DFT results

parallel bilayer GaS with AbbA BccB stacking, ε_biaxial = +4%, registry given bottom first, anions in caps by rev-vdW-DF2 (remark: not checked against measurements) → interlayer distance between facing atomic planes 3.065 Å, potential step (top vacuum minus bottom vacuum) -0.6 mV, rigid-layer shear mode frequency 17.5 cm-1, rigid-layer LBM frequency 30.6 cm-1, avg. ESP at upper-layer atoms minus avg. ESP at lower-layer atoms -1.2 mV
PtSSe/PtS2 van der Waals bilayer in AbC AbC stacking, upper PtSSe layer with S facing PtS2, Se facing vacuum and Pt in between, anion positions in capital letters, lowest plane first, strained to remove the lattice mismatch by r²SCAN+rVV10 (remark: not checked against measurements) → interlayer distance between facing atomic planes 2.672 Å, potential step (top vacuum minus bottom vacuum) 699.5 mV, rigid-layer shear mode frequency 25.2 cm-1, rigid-layer LBM frequency 25.0 cm-1, electron transfer from the bottom layer to the top layer 0.82 ×10¹² cm⁻²